Relaxed structures from a DFT study of the gas-phase protolysis WBr2F3 + HF → WBrF4 + HBr

They can include metastable forms and fragments. Learned potentials proposed many of the starting structures.

A free molecule (2 Br, 3 F and 1 W atoms, doublet), relaxed in ωB97X-D3(BJ):
6
pbc="F F F"
W -0.143 0.033 0.003
Br 1.782 -1.045 0.858
Br 1.051 1.066 -1.854
F -1.058 -1.034 -1.153
F -0.409 1.665 0.765
F -1.223 -0.685 1.381

A free molecule (1 Br, 4 F and 1 W atoms, doublet), relaxed in ωB97X-D3(BJ):
6
pbc="F F F"
W -0.129 -0.016 -0.042
Br 2.107 0.26 0.688
F -0.799 1.097 1.33
F -0.952 -1.434 0.749
F -0.62 1.242 -1.263
F 0.393 -1.149 -1.462

The reactants' complex (2 Br, 4 F, 1 H and 1 W atoms, doublet), relaxed in ωB97X-D3(BJ):
8
pbc="F F F"
W 0.374 0.04 0.337
Br 2.666 0.234 0.894
Br 0.686 -0.02 -2.131
F 0.125 -1.771 0.319
F -0.147 1.786 0.197
F -0.198 0.058 2.132
F -1.845 -0.154 -0.409
H -1.662 -0.173 -1.34
